rock salt Al0.75Sc0.25N with P on 4.17% of the anion sites, zero external stress, random alloy modelled by one Al₃₆Sc₁₂P₂N₄₆ SQS by HSE06 on r2SCAN+rVV10 geometries (remark: this method missed its lab check) => calculated band gap (counting any defect levels) 2.08 eV
monoclinic ZrO₂, space group P21/c, with Zn on 6.25% and W on 6.25% of cation sites, zero external stress, random alloy modelled by one Zr₂₈Zn₂W₂O₆₄ SQS by r²SCAN (remark: not checked against measurements) => calculated band gap (counting any defect levels) 2.93 eV
ZrO₂ (Pca2₁), (101) film at -2% in-plane biaxial strain, single-domain switching, polar and nonpolar (spacer) layers trading places by HSE06 on r2SCAN+rVV10 geometries => calculated band gap (at the transition state) 5.84 eV
rutile TiO2 with 1 Bi for Ti and 1 interstitial H in 16 formula units, lowest arrangement found, stress-free, space group P1 by LDA (remark: not checked against measurements; the rutile cell can't hold a distortion that may lower it) => calculated band gap 1.36 eV
(La, Sc) co-substituted perovskite BaTiO₃ (1 La on Ba sites and 1 Sc on Ti sites per 8 formula units), one SQS supercell relaxed to zero stress, R3m symmetry by DD-PBE0 on r2SCAN+rVV10 geometries (remark: not checked against measurements) => calculated band gap 3.90 eV
Ti-substituted Hf₀.₂₅Zr₀.₇₅O₂ with the tetragonal P42/nmc structure and an Ti cation fraction of 6.25%, zero external stress, random alloy modelled by one Zr₂₃Hf₇Ti₂O₆₄ SQS by r²SCAN (remark: not checked against measurements) => calculated band gap (counting any defect levels) 3.86 eV
(Na, Nb) co-substituted perovskite BaTiO₃ (2 Na on Ba sites and 2 Nb on Ti sites per 8 formula units), single stress-free SQS cell, Cm by DD-PBE0 on r2SCAN+rVV10 geometries (remark: not checked against measurements) => calculated band gap 3.58 eV
wurtzite AlN alloyed with Mg and Mo at 37.5% and 12.5% of the cation sites, respectively, zero external stress, random alloy modelled by one Al₂₄Mg₁₈Mo₆N₄₈ SQS by HSE06 on r2SCAN+rVV10 geometries (remark: this method missed its lab check; an electronic state is unsure; a structure has almost no gap, so the k-mesh may be too coarse) => calculated band gap (counting any defect levels) 0.40 eV
nonpolar orthorhombic Pbcn polymorph of Hf₀.₅Zr₀.₅O₂ in which Al occupies 6.25% of the metal positions and H occupies 3.12% of the anion positions, zero external stress, random alloy modelled by one Hf₁₅Zr₁₅Al₂O₆₂H₂ SQS by r2SCAN+rVV10 (remark: not checked against measurements) => calculated band gap (counting any defect levels) 4.82 eV
layered hexagonal (held flat) AlN with Mg on 18.8% of the cation sites and compensating vacancies on 6.25% of the N sites, stress-free, one quasi-random Al39Mg9N45 cell by HSE06 on r2SCAN+rVV10 geometries (remark: this method missed its lab check) => calculated band gap (counting any defect levels) 1.46 eV
rock salt AlN with Be on 12.5% of the cation sites and Hf on 12.5% of the cation sites, stress-free, one quasi-random Al36Be6Hf6N48 cell by HSE06 on r2SCAN+rVV10 geometries (remark: this method missed its lab check) => calculated band gap (counting any defect levels) 3.37 eV
AbbA BaC-stacked PtSSe/GaS heterobilayer with PtSSe on top, ordered S-Pt-Se from the bottom, stacking listed bottom to top, anions in uppercase, layers strained to a common in-plane lattice constant by HSE06 on r2SCAN+rVV10 geometries (remark: not checked against measurements) => calculated band gap 1.88 eV